Computed values

We ran r2SCAN+D3(BJ) on a sheet of SrH2S2 (P-3m1) (4 layers) and found that its mean electron effective mass is 0.66 electron masses.

When a (100) slab of CuAgCaSi2 (thickness ≈ 8 Å, Zn substituted for the outermost Ag) is calculated with HISS, the theoretical band gap is 0.00 eV.

When Zn2SrCs2Se4 (#12) is calculated with HSE, the shortest distance between two atoms is 2.411 Å.

We ran optB88-vdW on ZnPt4Sc5 (#123) and found that its density of states within about 0.2 eV of the Fermi level is 0.638 states/eV per atom.

When ordered HfS0.5Se1.5 (#156) is calculated with r2SCAN+D3(BJ), the lattice constant a is 3.717 Å and the lattice constant c is 12.22 Å.

When Zn6CaSr5 (#65) is calculated with HISS, the density of states within about 0.4 eV of the Fermi level is 0.604 states/eV per atom.

We ran HSE on In7NP6 (#8) and found that its theoretical widest gap near the Fermi level is 0.473 eV and its theoretical gap between filled and empty levels is 0.473 eV.

We ran PET-OMat-S (machine-learned potential) on Ni4Pt5(001) (#12) (film thickness 7.6 Å) and found that its surface energy is 1.95 J/m².

When GaMnIrFe (#216) is calculated with r²SCAN, the density of states within about 0.4 eV of the Fermi level is 0.668 states/eV per atom, the spin polarisation near the Fermi level is -48.40 %, the largest spin moment on one atom is 3.680 μB and the orbital moment of the most magnetic element is 0.050 μB.

When Al2InZr(100) (#119) (film thickness 6.0 Å) is calculated with HSE (remark: doubtful: it includes the strain energy of another functional's geometry), the surface energy is 1.67 J/m².

We ran r²SCAN on the point defect Mo_Co in CaF2-type cobalt disilicide (sublattice concentration 1/8) and found that its substitution energy is 1.99 eV.

We ran r²SCAN on the point defect Bi_Pd (site 3 of 4) in keithconnite (Pd20Te7) (sublattice concentration 1/20) and found that its substitution energy is 0.85 eV.

We ran GGA-PBEsol on the point defect Pd_Nb× in Pd9Nb2Sb (#123) (24-atom simulation cell, with respect to the elemental phases) and found that its formation energy is 0.54 eV.

We ran GGA-PBEsol on ordered Hg0.8Zn0.2Se0.4Te0.6(11-20) (#160) (film thickness 4.4 Å) and found that its ionization potential is 5.21 eV.

We ran OFR2 on a neutral Cd vacancy (next to 1 S and 3 Se) in Cd2Hg2SSe3 (Pm) (32-atom cell, from the pure elements) (remark: doubtful: it includes the strain energy of another functional's geometry) and found that its formation energy is 3.27 eV.

When SnNiCuAg (#40) is calculated with r²SCAN, the density of states within about 0.4 eV of the Fermi level is 0.411 states/eV per atom.

We ran GGA-PBEsol on Cu3MnSr2As4 (#115) (remark: not the ground state) and found that its formation energy is -0.53 eV per atom.

When ordered CaPb2Se1.5S1.5 (#47) is calculated with GGA-PBEsol, the onset of strong absorption (10 per μm) is 1.904 eV, the reflectance at 589 nm is 41.88 %, the refractive index at 589 nm is 4.519, the extinction coefficient at 589 nm is 0.801, the refractive index at 193 nm is 1.034 and the extinction coefficient at 193 nm is 2.125.

We ran optB88-vdW on Pd3PtLa4 (#25) (remark: doubtful: it includes the strain energy of another functional's geometry) and found that its formation energy is -0.98 eV per atom.

We ran r²SCAN on BiRu2O6 (#162) and found that its lattice constant a is 5.236 Å, its lattice constant c is 4.753 Å, its density is 7.464 g/cm³, its mean distance to the nearest neighbour is 1.999 Å and its shortest distance between two atoms is 1.954 Å.

We ran HSEsol on the (100) surface of Ba2Si3O8 (P21/c) (12.4 Å film) and found that its ionization potential is 6.48 eV.

We ran PET-OMAD-S (machine-learned potential) on MoSc6As2(10-10) (#189) (film thickness 18.8 Å) and found that its surface energy is 1.04 J/m².

When the point defect V_As× (site 3 of 3) in Ga2NAs (#6) (24-atom simulation cell, with respect to the elemental phases) is calculated with HSE (remark: doubtful: it includes the strain energy of another functional's geometry), the formation energy is 1.77 eV.

When GaAu2BaGe (#119) is calculated with GGA-PBEsol, the bulk modulus is 75 GPa.